Computed values

Ta₅Zn in P2₁/m / r2SCAN / modulus of rigidity (G): 59 GPa / modulus of elasticity: 161 GPa
CuHg₂Be₂InTe₆ in C2 / r2SCAN+rVV10 / V/N: 28.4 Å³ per atom
La₂CuN₃ in Immm / r2SCAN+rVV10 / formation energy from the elements: -0.96 eV atom⁻¹
MoSi₆₂As in R3m / r2SCAN / V/N: 20.3 Å³ per atom
CuHg₃Br₇ in R3̄ / r2SCAN+rVV10 / V/N: 28.1 Å³ per atom
In₂TeSe in R3m / r2SCAN / calculated Eg (direct): 0.66 eV / calculated fundamental gap including spin–orbit effects: 0.60 eV
Cd2TeS in R3m / HSE06 / calculated band gap: 0.88 eV
BeGaAsTe in P222₁ / G0W0 with spin-orbit coupling / calculated band gap: 2.33 eV